First-principles data

formula & symmetry & case & functional & remark & result \\
\hline
GaSe multilayer of 4 layers with stacking sequence AbbA, CaaC, AbbA, BccB & - & stacking listed bottom to top, anions in uppercase & HSE06-D3(BJ) on r²SCAN+rVV10 geometries & not checked against measurements & Δφ (electrostatic potential in vacuum, above minus below) -15.4 mV; out-of-plane 2D polarization (positive upward) -0.136 pC/m \\
In-Ga-Zn oxide (amorphous, 5:1:3 metal atomic ratio) & - & O atom (bonded to 3 In and 1 Zn at 2.00 to 2.25 Å), defect-free, melt-quenched sample 5 & r²SCAN & such values missed their lab check; a learned potential made the glass & ¹⁷O quadrupole coupling C_Q (eQV_zz/h) 4.81 MHz; asymmetry parameter η of the electric field gradient tensor 0.50 \\
Nb4N3 & I4/mmm & Bi on Nb's site, the lowest of the inequivalent sites & r²SCAN & - & Bader charge on Bi 0.50 e; magnetic moment on the Bi atom 0 μB; relaxation volume 10.6 Å³; closest Bi-N contact 2.47 angstrom; closest Bi-Nb contact 2.78 angstrom \\
Pt(CH2CHCH2)2* + H* → Pt(CH2CHCH2)* + CH3CHCH2* on Pt(111) & - & - & r²SCAN+rVV10//rev-vdW-DF2 & this method puts whole depositions too far uphill & reaction energy E_rxn, non-interacting separate adsorbates -0.01 eV \\
HfO4Zr & Pc, no. 7 & La incorporated on the Zr sublattice next to Sc incorporated on the Hf sublattice (LaZr–ScHf), chemically ordered alloy, most stable configuration at every charge state & r²SCAN & the pair may not be bound; not checked against measurements & relaxation volume of the defect with charge -2, electron chemical potential at the VBM 14.7 Å³; relaxation volume ΔV_rel of the -2 charge state, Fermi energy at the conduction band edge 10.5 Å³; dE_f/dε_∥ ((001) biaxial strain, tension positive, charge state -2, EF = E_VBM) -242 meV/%; strain derivative of the defect formation energy under uniaxial tension along [100], charge state -2, Fermi level at the VBM -22 meV/% \\
reaction Rh(CH2CHCHCH2)(Cp)* → Rh(cyclo[CCHCHCHCH])(CH2CHCHCH2)* + H* on Rh(211) precovered with 7.3 CO per nm² & - & periodic surface cell of 1.78 square nanometres & RPBE//rev-vdW-DF2 & - & activation barrier relative to the adsorbed reactant 1.55 eV; apparent activation barrier, referenced to the gas-phase reactant 1.57 eV \\
S at the (20-21)[1-210] symmetric tilt grain boundary in hcp Ru & - & one solute atom per 0.72 nm² & GGA-PBEsol & only its sign in r2SCAN was checked against measurements & solute-induced change in the work of separation per solute atom in the Rice-Wang model, solute staying where cleavage leaves it (negative = embrittling) -2.30 eV \\
a single Ni adatom on Cu(100) under 1.5% of biaxial tension & - & - & transition-state theory on RPBE with r²SCAN+rVV10's prefactor & not checked against measurements & surface-diffusion hop rate per path, lowest-barrier direction, 25 °C 0.29 s⁻¹; surface-diffusion hop rate per path, lowest-barrier direction, 100 °C 120 s⁻¹; surface-diffusion hop rate per path, lowest-barrier direction, 250 °C 120000 s⁻¹; surface-diffusion hop rate per path, lowest-barrier direction, 400 °C 5.6e+06 s⁻¹ \\
Zn2SiO4 glass & - & reaction Si-O + NH3 → Si-NH2 + H-O of one molecule with one Si-O bond, at a representative 1.64 Å Si–O bond, with the attacked Si coordinated by 4 O, and the leaving O by 1 Si and 2 Zn at 121° and 125° to that bond & r²SCAN+rVV10 & a learned potential made the glass; other bonds change too; the highest of 2 saddles; rough, as the saddle's unstable mode wasn't resolved; a higher saddle may lie on the way & ZPE of the transition state minus that of the free gas and the empty glass 0.07 eV \\
SiF3N(CH3)2 adsorbed on Si-terminated ZrSi2(021) (axes c < a < b) & - & - & r²SCAN+rVV10//rev-vdW-DF2 & the same calculation in rev-vdW-DF2 missed its lab check & adsorption energy E_ads (negative = bound) -0.54 eV; formation energy against CH4(g), NH3(g), SiH4(g), HF(g) and H2(g) -3.19 eV \\
(0001) face of low quartz (α-SiO2), terminated by geminal silanols at 9.7 per nm² & - & surface O atom (bonded to H and Si, and to Ti of the adsorbate; donating an H bond to O; 0.1 Å above the adsorbate-free surface's top heavy atom; one of 2 alike) beside intact adsorbed TiF4, adsorbed at an areal density of 0.70/nm² & r²SCAN on r²SCAN+rVV10 geometries & - & Bader atomic charge q(O) in the electronic ground state -1.47 e; atoms-in-molecules (AIM) charge on O with the core vacancy present and its charge counted -0.89 e; difference between the highest and lowest initial-state O 1s shifts of like atoms 0.15 eV \\
clean AlAs(001)-c(4×4)β & - & reaction PH2C(CH3)3(g) → PHC(CH3)3* + H* (dissociative adsorption) at the two atoms of one dimer (bare As and bare As), the dimer is the middle one of its block, 1.28 nm² cell & r²SCAN+rVV10 & this method missed its lab check on barriers; other bonds change too & activation energy of the backward reaction 0.51 eV \\
[Bi(C2O4)(OH)(H2O)3] (solvent: water) & - & pentagonal pyramidal, singlet, ligand bound by 2 carboxyl O; ligand, in any protonation state: oxalate & B3LYP-D4/C-PCM with no outer waters & - & Bi–O(carboxy) bond length, shortest 2.333 angstrom; max r(Bi–O) for bound carboxyl O 2.340 angstrom; bond length R(Bi–OH) 2.122 angstrom; length of the shortest Bi–OH₂ bond 2.577 angstrom; Bi–H2O bond length (max) 2.674 angstrom \\
solid Ti2(hmds)2(C3H9NSi)2(NMe2)2 (C3H9NSi has SMILES C[Si](C)(C)[N-2]) & - & molecular crystal, space group C2/c, Z = 2 in the primitive cell & rev-vdW-DF2 & - & volumetric mass density 1.188 g/cm3; lattice parameter (unique axis) 9.060 angstrom \\
7-cation-layer free-standing (0001) slab of hexagonal wurtzite GaN (P63mc) & - & 2×2 cell, 3 OH⁻ on the positive face and 3 H⁺ on the negative face, 1 Y substituting Ga per 35 Å² cell, dopants in the outermost cation layer of the negative face & LDA on r²SCAN+rVV10 geometries & not checked against measurements & solution energy (taking up rock-salt YN and giving off wurtzite GaN) 1.817 eV per Y \\
surface step SiICH3* → CH3* + SiI* on silicon/titanium-terminated C54-TiSi2(131), cell axes a < b < c & - & - & rev-vdW-DF2 & - & stretched C-Si bond length in the TS geometry (bond breaking) 2.27 angstrom; imaginary frequency of the transition state (magnitude, rigid slab) 250 cm⁻¹; net adsorbate charge at the transition state from Bader analysis -0.69 e; ZPE difference between transition state and initial state -0.06 eV \\